AM05 gives SiC in R-3m (+1.6% uniaxial strain along [11-20]) a softest optical mode frequency at q = 0 (negative if unstable) of 191.4 1/cm.
GFN1-xTB (tight binding) predicts that Al2PAs in Cm has a softest optical mode frequency at q = 0 (negative if unstable) of 56.78 1/cm.
MACE-MPA-0 (machine-learned potential) gives SnSeO₄ in No. 62 a softest optical mode frequency at q = 0 (negative if unstable) of 18.23 1/cm.
LAK predicts that cubic rubidium selenide has a softest optical mode frequency at q = 0 (negative if unstable) of 78.25 1/cm.
DFT (LDA) predicts that a two-dimensional (2D) nanosheet of HfSSe (+2.25% biaxial strain in its plane) has a softest optical mode frequency at q = 0 (negative if unstable) of 108.1 1/cm.
SevenNet-0+D3(BJ) (machine-learned potential) predicts that LuSbO₄ in No. 18 has a softest optical mode frequency at q = 0 (negative if unstable) of 95.70 1/cm.
SevenNet-0 (machine-learned potential) predicts that AgAl in No. 187 (+2.4% uniaxial strain along [0001]) has a softest optical mode frequency at q = 0 (negative if unstable) of 99.87 1/cm.
DFT (LDA) gives Al₂NP in No. 160 a softest optical mode frequency at q = 0 (negative if unstable) of 149.8 1/cm.